Simulation summary

At the GGA-PBEsol level, RbAgInCl6 (C2) shows a minimum optical phonon frequency ω_min at the Γ point (imaginary modes negative) of 38.58 cm⁻¹.